Computed values

Crystal & Symmetry & Method & Remark & net magnetization [μB per atom] \\
\hline
Dy2CoTiO6 & P21/c & r²SCAN & 4f moments left out & 0.00 \\
CrMn$_{3}$O$_{8}$ & P1 & r2SCAN+U & - & 0.00 \\
InPd$_{2}$Th$_{2}$ & P4/mbm & r²SCAN & - & 0.00 \\
Cu2AlBS4 & I-42m & HSE & - & 0.00 \\
LaCo2Al9 & P6/mmm & r²SCAN & - & 0.00 \\
CsBaNbSe4 & P21/m & GGA-PBE & - & 0.00 \\
MgCaLi$_{2}$F$_{6}$ & R3 & r2SCAN0 & - & 0.00 \\
beta-KSiH$_{3}$ & - & GGA-PBE & - & 0.00 \\